Calculated properties

formula  symmetry  method  static dielectric constant ε0
Gd3ZnAlS7  P63  r²SCAN and HSE06  14.5